Task: estimate the RPBE on r2SCAN geometries result for dissolved Nb in TiSi2 in Cmcm (rich limits set by the pure elements or spontaneous vacancies, ignoring other compounds) (remark: the same calculation in r2SCAN missed its lab check; this route is in doubt).
Answer: equilibrium Ea for Ti-vacancy-assisted diffusion from the ground-state site, Ti-rich 7.38 eV and equilibrium Ea for Ti-vacancy-assisted diffusion from the ground-state site, Si-rich 6.00 eV

Task: estimate the DFT-r2SCAN result for dissolved Re in Ru-Ti compound RuTi in Pm-3m (rich limits set by the pure elements or spontaneous vacancies, ignoring other compounds) (remark: this method missed its lab check; may not be converged with the cell's size; this route is in doubt).
Answer: equilibrium Ea for Ti-vacancy-assisted diffusion from the ground-state site, Ru-rich 5.91 eV and equilibrium Ea for Ti-vacancy-assisted diffusion from the ground-state site, Ti-rich 11.00 eV

Task: estimate the PBEsol on r2SCAN geometries result for dissolved Os in titanium monosilicide (TiSi) in Pnma (rich limits set by the pure elements or spontaneous vacancies, ignoring other compounds) (remark: the same calculation in r2SCAN missed its lab check).
Answer: equilibrium Ea for Ti-vacancy-assisted diffusion from the ground-state site, Ti-rich 8.04 eV and equilibrium Ea for Ti-vacancy-assisted diffusion from the ground-state site, Si-rich 4.53 eV